First-principles data

We ran DFT-r2SCAN on a (100)-oriented rutile GeO2 surface (4.4-Å-thick slab) and found that its E_vac − E_CBM is 5.8 eV.

When a (11-20)-oriented Co6Cu surface [R-3m, #166] (3.7-Å-thick slab) is calculated with SevenNet-l3i5 (machine-learned potential), the specific surface energy is 2.3 J/m².

When Ruddlesden-Popper Ba2PbO4 is calculated with SevenNet-0 (machine-learned potential), the heat of formation is -2.0 eV/atom.

We ran WC on a substitutional Zr impurity at the Sc site (site 2 of 2) in ScAlO3 [R3, #146] (site fraction 1/8) and found that its total spin moment m_s of the cell is 1 μ_B and its largest atomic spin magnetic moment is 0.287 μ_B.

When a (100)-oriented CoNi2Si6 surface [I4/mmm, #139] (5.7-Å-thick slab) is calculated with DFT-PBE, the density of electronic states g(E) within roughly 0.2 eV on either side of the Fermi level is 0.542 states/eV per atom.

When a (11-20)-oriented ordered In0.4Al0.6As surface [R3m, #160] (4.1-Å-thick slab) is calculated with MACE-MPA-0 (machine-learned potential), the specific surface energy is 0.5 J/m².

When the (010) surface plane of cotunnite (PbCl2) [Pnma, #62] (9.0-Å-thick slab) is calculated with DFT-PBEsol, the ionization energy is 7.0 eV.

We ran DFT-HSE06 on MnPtS4 [P2/m, #10] and found that its largest atomic spin magnetic moment is 3.517 μ_B.

When a film, in (110) orientation, of Cs2PtBr6 (around 8 Å in thickness, indices relative to the ordered structure's axes) is calculated with DFT-PBE, the lattice parameter a is 7.816 Å, the b-axis lattice constant is 11.05 Å, the average nearest-neighbour interatomic distance is 2.774 Å and the thickness t measured between outermost atomic centres is 7.187 Å.

When a neutral Ta-site vacancy in Ta6CN2 [P312, #149] (cell size N_atoms = 27) is calculated with DFT-PBEsol, the density of electronic states g(E) within roughly 0.4 eV on either side of the Fermi level is 0.375 states/eV per atom.

We ran PBE+D3(BJ) on Se2S [C2, #5] and found that its theoretical density is 4.409 g/cm3, its average nearest-neighbour interatomic distance is 2.272 Å, its lattice parameter a is 6.897 Å, its b-axis lattice constant is 4.232 Å, its c is 4.905 Å and its β (conventional cell) is 91.18 °.

When a (10-10)-oriented ScInGa2O6 surface [P-3m1, #164] (5.7-Å-thick slab) is calculated with DFT-PBEsol, the average nearest-neighbour interatomic distance is 1.942 Å, the film thickness (nucleus to nucleus) is 4.952 Å and the smallest interatomic separation is 1.801 Å.